Simulation summary

[MACE-MPA-0 (machine-learned potential)] AgCu4 in C2/m, (001) surface, 8.2 Å film: surface energy = 1.4 J/m2
[DFT (r2SCAN)] LaRuNiAs2 (100) in P4/nmm, No. 129, film 4.2 angstroms in thickness: surface energy = 1.2 J/m2
[r²SCAN+D4] In4P3As in R3m, (11-20) surface, 10.5 Å film (remark: doubtful: it includes the strain energy of another functional's geometry): surface energy = 0.8 J/m2
[hybrid DFT (HSE06)] NaCoF3 (001) in Pnma, No. 62, film 10.7 angstroms in thickness (remark: not the ground state): surface energy = 0.5 J/m2
[r²SCAN+SOC] Pt3Au (110) in Pmmm, No. 47, film 6.9 angstroms in thickness: surface energy = 1.5 J/m2
[PET-MAD-S 1.6 (machine-learned potential)] Ta2Ru in I4/mmm, (001) surface, 9.7 Å film: surface energy = 4.0 J/m2
[PET-MAD-S 1.6 (machine-learned potential)] Cu7In6 (10-11) in R-3m, No. 166, film 4.4 angstroms in thickness: surface energy = 0.8 J/m2
[r²SCAN+SOC] CsCl-type LaTl (110) in Pm-3m, No. 221, film 5.5 angstroms in thickness (remark: doubtful: it includes the strain energy of another functional's geometry): surface energy = 0.8 J/m2
[hybrid DFT (HSE06)] MoRuGe in P-6m2, (11-20) surface, 4.2 Å film (remark: doubtful: it includes the strain energy of another functional's geometry): surface energy = 2.3 J/m2
[hybrid DFT (HSE06)] Sc2Hf3N4 (10-11) in P-3m1, No. 164, film 5.4 angstroms in thickness (remark: doubtful: it includes the strain energy of another functional's geometry): surface energy = 2.3 J/m2
[DFT (r2SCAN)] Ta2MoN3 (11-20) in P-6m2, No. 187, film 4.4 angstroms in thickness: surface energy = 2.9 J/m2
[r²SCAN+SOC] TaMoN2 (11-20) in P-6m2, No. 187, film 4.3 angstroms in thickness: surface energy = 2.7 J/m2
[HSE03+SOC] WMo2CrN4 in P-6m2, (11-20) surface, 7.0 Å film (remark: doubtful: it includes the strain energy of another functional's geometry): surface energy = 2.5 J/m2
[DFT (LDA)] KLaSSe (11-20) in R3m, No. 160, film 10.8 angstroms in thickness (remark: doubtful: it includes the strain energy of another functional's geometry): surface energy = 0.7 J/m2
[DFT (PBEsol)] TaAlN2 (11-20) in P3m1, No. 156, film 7.8 angstroms in thickness: surface energy = 1.4 J/m2
[MS1] Ba2ThAg2Se5 (010) in C2/m, No. 12, film 6.5 angstroms in thickness (remark: doubtful: it includes the strain energy of another functional's geometry): surface energy = 0.7 J/m2